At the r²SCAN level, ZrHf (space group P-6m2) shows an energy of formation of 0.01 eV/atom.

At the r2SCAN+U+rVV10 level, NiAs2O6 (space group P-31m) shows an energy of formation of -1.42 eV/atom.

At the HSE06 level, PtPdTeSe (space group P42212) shows an energy of formation of -0.44 eV/atom.

According to HSE06, AuBa2P (space group Fm-3m) has an energy of formation of -0.95 eV/atom.

According to HSE06, MgSi4C4 (space group P63/mmc) has an energy of formation of -0.19 eV/atom.

At the r²SCAN level, InN (space group P42/mnm) shows an energy of formation of -0.05 eV/atom. Experimentally, InN (wurtzite, P63mc) has a formation enthalpy of -17.6 kJ/mol, or -0.0912 eV/atom (298 K).

At the r²SCAN level, (B4P5H20)(BF4) (space group P1) shows an energy of formation of -0.60 eV/atom.

At the r²SCAN level, TaLaO4 (space group Pbca) shows an energy of formation of -3.50 eV/atom.

According to r²SCAN, Pb2O3 (space group R-3c) has an energy of formation of -0.91 eV/atom. Experimentally, Pb2O3 (P21/c) has a formation enthalpy of -491.7 kJ/mol (298 K).

At the SCAN level, Nb3ScO6 (space group P6322) shows an energy of formation of -2.96 eV/atom.

At the r²SCAN level, Nb3LaO6 (space group P6322) shows an energy of formation of -2.99 eV/atom.

At the r2SCAN+rVV10 level, SnSr3Te4 (space group R-3m) shows an energy of formation of -1.57 eV/atom.

According to r²SCAN, In3O (space group P-3m1) has an energy of formation of -0.74 eV/atom.

According to HSEsol, In2Na2Sb7As (space group P21/m) has an energy of formation of -0.20 eV/atom.

According to r²SCAN, Ga2Co4MnZr (space group R-3m) has an energy of formation of -0.29 eV/atom.

According to r2SCAN+rVV10, Ba3LaZr2Ti2N8 (space group C2/m) has an energy of formation of -1.61 eV/atom.